ordered Ge0.5Si0.5S2 in I-4, No. 82 was studied in PBEsol, where its bulk modulus B equals 24 GPa.
CsCl-type RuSc was studied in r2SCAN, where its bulk modulus B equals 152 GPa.
Zr4FePd in P4/mmm was studied in SevenNet-l3i5 (machine-learned potential), where its bulk modulus B equals 126 GPa.
Within PET-MAD-S 1.6 (machine-learned potential), In3Cu3Au2AgY3 in Imm2, No. 44 is found to have a bulk modulus B of 78 GPa.
Within PBEsol, CdZn3As4P4 in P1, No. 1 is found to have a bulk modulus B of 56 GPa.
In2BP3 in I-4m2, No. 119 was studied in PET-OMAD-S (machine-learned potential), where its bulk modulus B equals 85 GPa.
Al3GaPSb3 in Cm, No. 8 was studied in PBEsol, where its bulk modulus B equals 59 GPa.
Within PBEsol, RuTe2 in Pa-3 (at 1 GPa) is found to have a bulk modulus B of 137 GPa.